Calculated properties

Q: What does r2SCAN+rVV10 give for monoclinic WTa₃STe₇ in Pm?
A: The density is 8.891 g/cm^3, the avg. NN distance r_NN is 2.721 Å, the lattice parameter a is 6.470 Å, the lattice constant b is 3.487 Å, the unit-cell edge length c is 13.68 Å and the β (conventional cell) is 91.35 deg.

Q: What does r2SCAN give for monoclinic Ga₃Al₃As₅Sb in Cm ((001)-plane biaxial strain: -1%)?
A: The lattice parameter a is 20.93 Å, the lattice constant b is 4.031 Å, the unit-cell edge length c is 7.068 Å, the density is 4.637 g/cm^3, the avg. NN distance r_NN is 2.455 Å and the smallest first-neighbour distance of antimony is 2.572 Å.

Q: What does rev-vdW-DF2 give for tetragonal MgPbO₂ in P4mm?
A: The bulk modulus B is 33 GPa.

Task: estimate the r2SCAN result for NaFeAs in P4/nmm (+2% uniaxial strain along [001]) (remark: doubtful).
Answer: N(E) within ~0.2 eV of E_F 0.469 states/eV per atom, E(ε) − E(0) 0.925 meV atom⁻¹ and uniaxial stress σ (positive in tension) 0.876 GPa